compound	symmetry	method	formation energy per atom [eV per atom]
monoclinic Mg2GaPN4	Pc	r²SCAN	-1.01
tetragonal AgZn2GaO4	I-42m	r²SCAN	-1.45
rhombohedral Pd2CuSi4	R-3m	r²SCAN	-0.14
Sr3CaHf4O12	Pm	PBE0	-3.47
monoclinic HfNb5C5	C2/m	r²SCAN	-0.73
La6HfO12	R-3	r²SCAN	-3.46
MgScAlO4	P2/m	r²SCAN	-3.39
BaPd2Ga	Pmmn	r2SCAN+rVV10	-0.72